Calculated properties

With LDA (CP2K, unrelaxed, basis: double-ζ polarised, grid ry: 600, mesh ang: 28, reach ang: 12, transmission mesh ang: 130), we obtain for a (11-24)-plane grain boundary in elemental Ru a specific resistance of 0.775 fΩ m².
Calculations on a Σ13(510) grain boundary in Mo with r²SCAN (CP2K, on a learned potential's structure, mesh ang: 28, transmission mesh ang: 130) yield a specific resistance of 0.543 fΩ m².
Calculations on a Σ17(334) grain boundary in Mo with S for its roomy atom and C for its tight atom with r²SCAN (our DFT code, on a learned potential's structure) yield a specific resistance of 1.131 fΩ m².
Calculations on a Σ3 (110) twist boundary in tungsten with oxygen replacing the host atom at the compressed site with LDA (CP2K, on a learned potential's structure, mesh ang: 28, transmission mesh ang: 130) yield a specific resistance of 1.752 fΩ m².